Computed values

Compound; Symmetry; Functional; Remark; Result
Cu2ZnSnTe3Se; Cm, No. 8; Boltzmann equation in r2SCAN; without scattering by electrons; "ratio of the best direction's lattice thermal conductivity to the worst's at 300 K by the Boltzmann equation in r2SCAN 1.17; lattice thermal conductivity in its worst direction at 300 K by the Boltzmann equation in r2SCAN 6.76 W/(m K); mean lattice thermal conductivity in r2SCAN at 300 K 7.48 W/(m K)"
Zr2N2Po; P63/mmc; Boltzmann equation in r2SCAN; "without scattering by electrons; metallic, and in good metals electrons carry most of the heat; the lattice part leaves out scattering by electrons, so may be too high"; "ratio of the best direction's lattice thermal conductivity to the worst's at 300 K by the Boltzmann equation in r2SCAN 2.44; lattice thermal conductivity in its worst direction at 300 K by the Boltzmann equation in r2SCAN 5.78 W/(m K); mean lattice thermal conductivity in r2SCAN at 300 K 11.32 W/(m K)"
Cd2Sn2Bi3P; C2, No. 5; Boltzmann equation in r2SCAN+rVV10; "without scattering by electrons; metallic, and in good metals electrons carry most of the heat; the lattice part leaves out scattering by electrons, so may be too high"; "ratio of the best direction's lattice thermal conductivity to the worst's at 300 K by the Boltzmann equation in r2SCAN 1.20; lattice thermal conductivity in its worst direction at 300 K by the Boltzmann equation in r2SCAN 0.83 W/(m K); mean lattice thermal conductivity in r2SCAN with dispersion forces at 300 K 0.942 W/(m K)"
Li2Mn3O7; P-1, No. 2; Boltzmann equation in r2SCAN; without scattering by spins; "ratio of the best direction's lattice thermal conductivity to the worst's at 300 K by the Boltzmann equation in r2SCAN 5.53; lattice thermal conductivity in its worst direction at 300 K by the Boltzmann equation in r2SCAN 3.90 W/(m K); mean lattice thermal conductivity in r2SCAN at 300 K 15.09 W/(m K)"
YWN2; Pnma, No. 62; Boltzmann equation in r2SCAN; "without scattering by electrons; metallic, and in good metals electrons carry most of the heat; the lattice part leaves out scattering by electrons, so may be too high"; "ratio of the best direction's lattice thermal conductivity to the worst's at 300 K by the Boltzmann equation in r2SCAN 2.04; lattice thermal conductivity in its worst direction at 300 K by the Boltzmann equation in r2SCAN 16.99 W/(m K); mean lattice thermal conductivity at 300 K by the Boltzmann equation in r2SCAN 23.14 W/(m K); mean lattice thermal conductivity in r2SCAN at 300 K in grains of 20 nm 7.03 W/(m K)"
Mg2In3CrS8; R-3m; Boltzmann equation in r2SCAN; without scattering by spins; "ratio of the best direction's lattice thermal conductivity to the worst's at 300 K by the Boltzmann equation in r2SCAN 1.02; lattice thermal conductivity in its worst direction at 300 K by the Boltzmann equation in r2SCAN 7.24 W/(m K); mean lattice thermal conductivity in r2SCAN at 300 K 7.3 W/(m K)"
Ge8Te7S; R3m; Boltzmann equation in r2SCAN+rVV10; -; "ratio of the best direction's lattice thermal conductivity to the worst's at 300 K by the Boltzmann equation in r2SCAN 1.56; lattice thermal conductivity in its worst direction at 300 K by the Boltzmann equation in r2SCAN 1.37 W/(m K); mean width of the phonons, as a share of their frequency, at 300 K by the Boltzmann equation in r2SCAN 2.02 %; mean lattice thermal conductivity in r2SCAN with dispersion forces at 300 K 1.88 W/(m K)"
MnWO4; P2/c; Boltzmann equation in r2SCAN; without scattering by spins; "ratio of the best direction's lattice thermal conductivity to the worst's at 300 K by the Boltzmann equation in r2SCAN 2.15; lattice thermal conductivity in r2SCAN at 300 K in the worst direction 3.67 W/(m K); mean lattice thermal conductivity at 300 K by the Boltzmann equation in r2SCAN 5.57 W/(m K)"
Sc2GeP; Cmcm, No. 63; Boltzmann equation in r2SCAN; "without scattering by electrons; metallic, and in good metals electrons carry most of the heat; the lattice part leaves out scattering by electrons, so may be too high"; "ratio of the best direction's lattice thermal conductivity to the worst's at 300 K by the Boltzmann equation in r2SCAN 3.02; lattice thermal conductivity in its worst direction at 300 K by the Boltzmann equation in r2SCAN 6.04 W/(m K); mean lattice thermal conductivity in r2SCAN at 300 K 14.1 W/(m K)"
K2MnSe2; Ibam; Boltzmann equation in r2SCAN; without scattering by spins; "ratio of the best direction's lattice thermal conductivity to the worst's at 300 K by the Boltzmann equation in r2SCAN 2.28; lattice thermal conductivity in its worst direction at 300 K by the Boltzmann equation in r2SCAN 0.76 W/(m K); mean lattice thermal conductivity in r2SCAN at 300 K 1.2 W/(m K)"
Cu2BeGeS4; I-42m, No. 121; Boltzmann equation in r2SCAN; -; "ratio of the best direction's lattice thermal conductivity to the worst's at 300 K by the Boltzmann equation in r2SCAN 1.09; lattice thermal conductivity in its worst direction at 300 K by the Boltzmann equation in r2SCAN 8.74 W/(m K); mean width of the phonons, as a share of their frequency, in r2SCAN at 300 K 2.1 %; mean lattice thermal conductivity at 300 K by the Boltzmann equation in r2SCAN 9.28 W/(m K)"
NdAlGe; I4_1md, No. 109; Boltzmann equation in r2SCAN; "without scattering by electrons; metallic, and in good metals electrons carry most of the heat; the lattice part leaves out scattering by electrons, so may be too high"; "ratio of the best direction's lattice thermal conductivity to the worst's at 300 K by the Boltzmann equation in r2SCAN 1.10; lattice thermal conductivity in its worst direction at 300 K by the Boltzmann equation in r2SCAN 6.65 W/(m K); mean lattice thermal conductivity in r2SCAN at 300 K 7.1 W/(m K)"